Within LAK with a full core hole on r²SCAN geometries, an O atom (neighbours Ga at 1.85 Å (which has 5 O), Ga at 1.90 Å (5 O), Ga at 1.91 Å (5 O)) in InGaZnO₄ (amorphous, low density, 4.75 g/cm³) (quenched sample no. 5, free of defects, convolved with a 1 eV broadening function, energies calibrated on the observed peak of ZnO) (remark: such values missed their lab check; a learned potential made the glass) is found to have an O K-edge onset energy (σ = 0.25 Mb) of 532.95 eV, a center of gravity of the O K-edge absorption from 528 to 548 eV of 539.12 eV, a location of the 1st of 3 maxima in the O K-edge absorption cross-section of 534.9 eV, a hν at the 2nd of 3 O K-edge absorption maxima of 536.9 eV and an O K-edge absorption peak energy (3rd of 3 peaks) of 546.4 eV.